## rhombohedral C7Mo3Si4 in R3m, no. 160
PET-OMat-S (machine-learned potential) results
bulk modulus: 206 GPa

## Pt2In3 in P-3m1, Ir substituting for Pt, 1 in 12
HSE12s results
density of states within about 0.4 eV of the Fermi level: 0.212 states/eV per atom

## tetragonal intermetallic Pt2Pd9Cu in P4/mmm, no. 123, point defect Cd_Pd (site 4 of 4), dopant: Cd, 11.1%
HSE06 hybrid DFT results
density of states within about 0.4 eV of the Fermi level: 0.788 states/eV per atom

## trigonal intermetallic NiAuIn2 in P-3m1, no. 164, (10-10) slab, 10.8 Å thick film
r2SCAN meta-GGA results
surface energy: 0.87 J/m2